We ran B2GP-PLYP-D3(BJ)//ωB97X-D3(BJ) on the gas-phase dissociative electron attachment e⁻ + Co(allyl)(CO)3 → Co(CO)3 + allyl⁻ (remark: not checked against measurements; the double hybrid and the other functionals disagree; spin-contaminated) and found that its thermodynamic threshold energy at 0 K is 3.73 eV. We ran PBE0-D3(BJ)//ωB97X-D3(BJ) on dissociative electron ionisation of an isolated CF3OCHF2 molecule giving neutral CHF2OCF2, F⁺ and 2 outgoing electrons (parent molecule: difluoromethyl trifluoromethyl ether) and found that its thermodynamic threshold energy at 0 K is 22.70 eV. We ran B2GP-PLYP-D3(BJ)//ωB97X-D3(BJ) on the formation of the AsH3⁺/AlCl3⁻ ion pair in electron collisions with free AlCl3(AsH3) molecules (remark: not checked against measurements) and found that its thermodynamic threshold energy at 0 K is 9.03 eV. We ran B2GP-PLYP-D3(BJ)//ωB97X-D3(BJ) on dissociative electron attachment to gas-phase TaO yielding O⁻ and Ta (remark: not checked against measurements; includes a large, rough spin-orbit shift; an atom's spin-orbit lowering may be too small) and found that its thermodynamic threshold energy at 0 K is 6.68 eV.